Calculations on neutral calcium on the cobalt site in CaCoC<sub>2</sub>O<sub>6</sub> [#148] (simulation box of 40 atoms) with PBEsol+U yield a total magnetization of the cell of 9 μB and a largest on-site spin moment of 2.735 μB.